At the DFT-r2SCAN level, BaCaNi2Si2 (barium calcium nickel silicide) (Pmc21, orthorhombic) shows a net magnetic moment μ of 0.00 μ_B/atom. According to r2SCAN+rVV10, Li4Lu5Po6Te4 (P-3m1, trigonal) has a net magnetic moment μ of 0.00 μ_B/atom. According to DFT-r2SCAN, intermetallic LaIrIn (P-62m, hexagonal) has a net magnetic moment μ of 0.00 μ_B/atom. According to DFT-r2SCAN, intermetallic ThRuAl (P-62m, hexagonal) has a net magnetic moment μ of 0.00 μ_B/atom. According to DFT-r2SCAN, NaAlSiO4 (Pnma) has a net magnetic moment μ of 0.00 μ_B/atom. According to r2SCAN+rVV10, CsRu2P2 (cesium ruthenium phosphide) (Amm2, orthorhombic) has a net magnetic moment μ of 0.00 μ_B/atom. According to r2SCAN+rVV10, ZrNBr (R-3m) has a net magnetic moment μ of 0.00 μ_B/atom. At the DFT-r2SCAN level, NdIr3B2 (neodymium iridium boride) (P6/mmm, hexagonal) (remark: 4f moments left out) shows a net magnetic moment μ of 0.00 μ_B/atom.